scandium gallium aluminum nitride Sc3GaAl2N6 (P-3m1), V_Sc⁰ (site 1 of 2), 48-atom cell by N12 (remark: doubtful: the moment doesn't fit the electron count, so bands are partly filled on this k-mesh) → total spin magnetic moment of the cell 2.456 Bohr magnetons, largest local magnetic moment (spin contribution) 0.325 Bohr magnetons
indium aluminum antimonide In5AlSb6 (P3m1), Li_i⁰, 36-atom cell by PBE0 (remark: doubtful) → total spin magnetic moment of the cell 0.000 Bohr magnetons, largest local magnetic moment (spin contribution) 0.000 Bohr magnetons